formula  system  theory  remark  E$_{TS}$ − [E(neutral passivated site) + E(HCl, gas)] [eV]  final-state energy E$_{FS}$ measured from the neutral passivated site and gas-phase HCl at infinite separation [eV]  asymptotic reaction energy (separated reactants to separated products) [eV]
interfacial Ge dangling bond (Si₂Ge back-bonds) at SiO$_2$ on unstrained Si$_{0.5}$Ge$_{0.5}$(001)  0.5 Å into the Si0.5Ge0.5 from interface 2, total charge 0, reaction: Ge-H + HCl → Ge-Cl + H2  HSE06  one path at one site in one model; not checked against measurements  1.91  0.77  0.06